Simulation summary

crystal & space group & method & ω_LO,max [cm^-1] \\
\hline
S5Sm2Th & Pnma & r2SCAN & 351 \\
BiInPd2Zr2 & I-42d & r2SCAN & 206 \\
S3Y2 & Pnma & r2SCAN & 342 \\
YAgOTe & P4/nmm & r2SCAN & 532 \\
Ca2MnO4 & I41/acd & r²SCAN+U and HSE06 & 829 \\
Br3NbO & P-421m & r²SCAN and r²SCAN+rVV10 & 820 \\
Sr2CrZrO6 & I4/m & r²SCAN+U and HSE06 & 788 \\
CaAu2GeS4 & I222 & r²SCAN and r²SCAN+rVV10 & 390 \\
α-O6Pb3S & - & r²SCAN and r²SCAN+rVV10 & 1182 \\
LaRhTe & F-43m & r²SCAN and r²SCAN+rVV10 & 167 \\
AlNiS2 & I212121 & r²SCAN+U and HSE06 & 493 \\
BaBOF3 & P21/c & r2SCAN & 1236 \\